| Compound | Symmetry | System | Method | Remark | Surface energy [J/m²] |
|---|---|---|---|---|---|
| (101)-oriented WRh2 surface | I4_1/amd, #141 | slab thickness = 7.6 Å | DFT-LDA | doubtful: it includes the strain energy of another functional's geometry | 3.46 |
| CsGaBiH | P3m1 | (11-20) surface, 13.6 Å film | HISS | doubtful: it includes the strain energy of another functional's geometry | 0.31 |
| SrMgPt2Si2 | P-3m1 | (10-10) surface, 11.0 Å film | r2SCAN+D3(BJ)-ATM+SOC | doubtful: it includes the strain energy of another functional's geometry | 1.69 |
| (110)-oriented TaW2Mo surface | Fm-3m, #225 | slab thickness = 9.0 Å | HSE06 hybrid DFT | doubtful: it includes the strain energy of another functional's geometry | 3.43 |
| (10-10)-oriented UAu2 surface | P6/mmm, #191 | slab thickness = 16.6 Å | r2SCAN meta-GGA | not the ground state; doubtful: it includes the strain energy of another functional's geometry | 1.34 |
| (11-20)-oriented Ru2IrCo4 surface | R3m, #160 | slab thickness = 6.5 Å | vdW-DF-C09 | doubtful: it includes the strain energy of another functional's geometry | 3.30 |
| MgPtNiAl | F-43m | (110) surface, 12.8 Å film | r2SCAN-L | doubtful: it includes the strain energy of another functional's geometry | 1.23 |
| (110)-oriented Ba2Ca3Ag2 surface | C2/m, #12 | slab thickness = 4.2 Å | rev-vdW-DF2 | doubtful: it includes the strain energy of another functional's geometry | 0.56 |
| (10-10)-oriented CoPdSn2 surface | P-3m1, #164 | slab thickness = 3.4 Å | PET-OMat-S (machine-learned potential) | - | 0.98 |
| Ta4PtNi | P4/mcc | (101) surface, 3.9 Å film | EAM (force field) | - | 2.15 |
| AuAl | Pnma | (100) surface, 15.5 Å film | r2SCAN+SOC | - | 1.21 |
| (100)-oriented Cd2OSe surface | Pnma, #62 | slab thickness = 6.0 Å | r2SCAN+D4 | doubtful: it includes the strain energy of another functional's geometry | 0.44 |
| HfZr2Ag | P4/mmm | (110) surface, 6.7 Å film | HSE12s | doubtful: it includes the strain energy of another functional's geometry | 1.75 |
| (11-20)-oriented Zr4C2SbS surface | P-6m2, #187 | slab thickness = 8.5 Å | HSE06 hybrid DFT | doubtful: it includes the strain energy of another functional's geometry | 2.04 |
| (100)-oriented SrRu2SiP surface | I4mm, #107 | slab thickness = 4.1 Å | DFT (PBEsol) | - | 1.92 |
| (11-20)-oriented ordered Cd0.4Zn0.6S0.4Se0.6 surface | R3m, #160 | slab thickness = 4.0 Å | BEEF-vdW | doubtful: it includes the strain energy of another functional's geometry | 0.28 |
| (110)-oriented TiTa4Mo5 surface | P4/mmm, #123 | slab thickness = 4.5 Å | r2SCAN+D3(BJ)-ATM | doubtful: it includes the strain energy of another functional's geometry | 3.07 |
| (010)-oriented Nb4Ni surface | Fmmm, #69 | slab thickness = 4.3 Å | r2SCAN meta-GGA | - | 2.24 |
| (010)-oriented Ca3YZr2N6 surface | C2/m, #12 | slab thickness = 10.0 Å | r2SCAN meta-GGA | - | 2.05 |
| (100)-oriented YCoRuGe2 surface | I-4m2, #119 | slab thickness = 6.1 Å | rev-vdW-DF2 | doubtful: it includes the strain energy of another functional's geometry | 2.07 |
| (100)-oriented HfZrSn surface | P4/nmm, #129 | slab thickness = 8.2 Å | PET-MAD-S 1.6 (machine-learned potential) | - | 1.87 |
| (11-20)-oriented FrKI2 surface | R-3m, #166 | slab thickness = 13.0 Å | TPSS | doubtful: it includes the strain energy of another functional's geometry | 0.12 |
| (11-20)-oriented BaPdAs surface | P-6m2, #187 | slab thickness = 8.6 Å | r2SCAN+SOC | - | 0.85 |
| (100)-oriented UOS surface | P4/nmm, #129 | slab thickness = 3.7 Å | r2SCAN+SOC | doubtful: it includes the strain energy of another functional's geometry | 0.48 |
| WRu2 | I41/amd | (001) surface, 5.9 Å film | DFT (PBEsol) | - | 3.67 |
| (11-20)-oriented Y2PtTe surface | R3m, #160 | slab thickness = 10.3 Å | r2SCAN+SOC | doubtful: it includes the strain energy of another functional's geometry | 1.07 |
| (0001)-oriented Ag2ZrCl6 surface | R-3, #148 | slab thickness = 11.7 Å | PET-MAD-S 1.6 (machine-learned potential) | - | 0.03 |
| (100)-oriented RuFeSi surface | Cmcm, #63 | slab thickness = 7.6 Å | DFT-LDA | doubtful: it includes the strain energy of another functional's geometry | 2.87 |
| ZrPdIn2 | P4/mmm | (110) surface, 9.1 Å film | r2SCAN+D3(BJ) | - | 1.48 |
| (010)-oriented SrV2O6 surface | C2/m, #12 | slab thickness = 3.6 Å | PBEsol+U | doubtful: it includes the strain energy of another functional's geometry | 0.50 |
| (010)-oriented Mg2Ag3In surface | Cmmm, #65 | slab thickness = 13.9 Å | HSE06 hybrid DFT | doubtful: it includes the strain energy of another functional's geometry | 0.70 |
| (110)-oriented Sc3Ir2Zn surface | P4/mmm, #123 | slab thickness = 6.7 Å | r2SCAN meta-GGA | - | 1.69 |